- rubidium oxide (RbO) [Fm-3m, cubic]: MACE-MPA-0 (machine-learned potential) ΔEf -0.74 eV/atom; vs experiment: Rb2O2 (Immm): formation enthalpy -478.66 kJ/mol (298 K)
- AlSc2N3 [C2/m], C2/m order with 44% unlike pairs: LDA ΔEf -2.26 eV/atom
- Tl2Ga2SeTe3 [Pma2, orthorhombic]: PET-OMat-S (machine-learned potential) ΔEf -0.42 eV/atom
- vanadium niobium carbide (VNbC2) [Fd-3m, cubic]: r²SCAN (remark: doubtful: it includes the strain energy of another functional's geometry) ΔEf -0.59 eV/atom
- LaAsAl2O6 [R32, rhombohedral]: MACE-MPA-0 (machine-learned potential) ΔEf -2.64 eV/atom
- HfSn2SiO8 [P3m1, trigonal]: PW91 (remark: doubtful: it includes the strain energy of another functional's geometry) ΔEf -1.92 eV/atom
- In3Al2As4Sb [Cm]: GGA-PBEsol ΔEf -0.23 eV/atom
- VSi [Pnma]: MACE-MPA-0 (machine-learned potential) (remark: doubtful: it relaxed to a cell whose proportions differ from the given one's by over 8%) ΔEf -0.42 eV/atom
- lutetium platinum gallium antimonide (Lu2Pt8GaSb) [R3m, rhombohedral]: GGA-PBE (remark: doubtful: it includes the strain energy of another functional's geometry) ΔEf -0.64 eV/atom
- dysprosium iron carbide (Dy8Fe5C12) [C2/m, monoclinic]: GGA-PBE ΔEf -0.21 eV/atom
- Ge11Sn [P3m1, trigonal]: vdW-DF-cx (remark: doubtful: it includes the strain energy of another functional's geometry) ΔEf 0.04 eV/atom
- ordered As2Se0.5S0.5 [Pc, monoclinic]: GGA-PBEsol ΔEf 0.07 eV/atom
- RuIrSi4 [P4/mmm]: r²SCAN ΔEf -0.38 eV/atom
- Ge3As4 [P31c, trigonal]: LDA ΔEf 0.14 eV/atom
- ordered InP0.6As0.4 [I-4m2, tetragonal]: GGA-PBEsol (remark: doubtful: it includes the strain energy of another functional's geometry) ΔEf -0.18 eV/atom
- TaRuCN [P-6, hexagonal]: vdW-DF2 (remark: doubtful: it includes the strain energy of another functional's geometry) ΔEf 0.01 eV/atom
- Fe5Rh4Ni intermetallic [P4/m, tetragonal]: SCAN (remark: doubtful: it includes the strain energy of another functional's geometry) ΔEf -0.19 eV/atom
- Mo3Co3Ge2Si [P-6]: r²SCAN (remark: doubtful: it includes the strain energy of another functional's geometry) ΔEf -0.13 eV/atom
- Cd3Hg2S2Te3 [Cm, monoclinic]: PBE+D3(BJ) ΔEf -0.32 eV/atom
- Ga2AlAs3 [Cm]: PET-OMAD-S (machine-learned potential) ΔEf -0.35 eV/atom
- Nb2SSe2Te [P3m1, trigonal], P3m1 order with 27% unlike pairs: LDA (remark: doubtful: it includes the strain energy of another functional's geometry) ΔEf -0.84 eV/atom
- Ta2Nb3C2N3 [Amm2, orthorhombic]: GGA-PBE ΔEf -0.81 eV/atom
- sodium tin arsenide (Na2SnAs2) [Ibam, orthorhombic]: PET-MAD-S 1.6 (machine-learned potential) ΔEf -0.41 eV/atom
- hafnium tin oxide (HfSnO4) [I41/a, tetragonal]: PW91 ΔEf -2.49 eV/atom
- Al2PBr [Cm, monoclinic]: MACE-MPA-0 (machine-learned potential) (remark: doubtful: it includes the strain energy of another functional's geometry) ΔEf -0.42 eV/atom
- ordered SnSe1.25S0.75 [P3m1, trigonal]: PBE+D3(BJ) ΔEf -0.43 eV/atom
- Sn3SSe2 [Immm, orthorhombic]: r²SCAN ΔEf -0.40 eV/atom
- MnFeF4 [Cmmm]: r²SCAN (remark: doubtful: it includes the strain energy of another functional's geometry) ΔEf -2.63 eV/atom
- potassium magnesium lanthanum hydride (KMgLaH6) [P3m1, trigonal]: GGA-PBEsol ΔEf -0.38 eV/atom
- NaBiS2 (sodium bismuth disulfide) [R-3m, rhombohedral]: revPBE ΔEf -0.76 eV/atom
- InScAlN3 [Cm]: PET-OMAD-S (machine-learned potential) ΔEf -1.05 eV/atom
- KLiSO [P3m1, trigonal]: LAK ΔEf -1.19 eV/atom